First-principles data

compound, symmetry, system, functional, result
Rb2LiTbCl6(100) surface, Fm-3m, -, r²SCAN, E_surf 0.22 J/m^2
Li2Tl2GeTe4, Ibam, "temperature: 600, bands: hse06, carriers: electrons, doping: 19", r2SCAN's bands fitted to HSE06's (with spin-orbit coupling), bandgap of the input band structure (HSE06 with SOC) 0.77 eV